Task: estimate the r2SCAN with spin–orbit coupling result for conduction electrons in O2RbSb in C2/c, monoclinic.
Answer: absolute Seebeck coefficient S(T = 600 K) at doping level N = 1e+18 cm⁻³ -584 μV K⁻¹, absolute Seebeck coefficient S(T = 600 K) at doping level N = 1e+19 cm⁻³ -386 μV K⁻¹, absolute Seebeck coefficient S(T = 600 K) at doping level N = 1e+20 cm⁻³ -196 μV K⁻¹ and absolute Seebeck coefficient S(T = 600 K) at doping level N = 1e+21 cm⁻³ -60 μV K⁻¹

Task: estimate the HSE06 with spin–orbit coupling result for conduction electrons in Ba3P4Si2 in C2/c, monoclinic.
Answer: absolute Seebeck coefficient S(T = 600 K) at doping level N = 1e+18 cm⁻³ -532 μV K⁻¹, absolute Seebeck coefficient S(T = 600 K) at doping level N = 1e+19 cm⁻³ -337 μV K⁻¹, absolute Seebeck coefficient S(T = 600 K) at doping level N = 1e+20 cm⁻³ -168 μV K⁻¹ and absolute Seebeck coefficient S(T = 600 K) at doping level N = 1e+21 cm⁻³ -63 μV K⁻¹

Task: estimate the r2SCAN with spin–orbit coupling result for conduction electrons in calcium indium sulfide (Ca2In2S5) in P-3m1, trigonal.
Answer: absolute Seebeck coefficient S(T = 600 K) at doping level N = 1e+18 cm⁻³ -412 μV K⁻¹, absolute Seebeck coefficient S(T = 600 K) at doping level N = 1e+19 cm⁻³ -222 μV K⁻¹ and absolute Seebeck coefficient S(T = 600 K) at doping level N = 1e+20 cm⁻³ -73 μV K⁻¹

Task: estimate the HSE06 with spin–orbit coupling result for electrons in SrCaF4 in R-3m.
Answer: absolute Seebeck coefficient S(T = 600 K) at doping level N = 1e+18 cm⁻³ -503 μV K⁻¹, absolute Seebeck coefficient S(T = 600 K) at doping level N = 1e+19 cm⁻³ -307 μV K⁻¹ and absolute Seebeck coefficient S(T = 600 K) at doping level N = 1e+20 cm⁻³ -130 μV K⁻¹